| crystal | case | method | remark | free energy of activation ΔG_act (25 °C, max. rise from reactants or any prior minimum) [kJ mol⁻¹] |
|---|---|---|---|---|
| splitting of the silicon–nitrogen bond of Si(NH2)2-NH in the Si(NH2)2NH(SiH2NH) ring, a molecular model of silicon nitride, through H3O⁺-mediated acid hydrolysis in water | 3 extra explicit H2O, [etchant] = 1 M, second alternative to the lowest path found, associative | PBE0-D3(BJ)/SMD//B3LYP-D4 | this method missed its lab check; a structure keeps a stray imaginary mode; ωB97M-V's Si-N barriers are far below those from measured etch rates | 20.8 |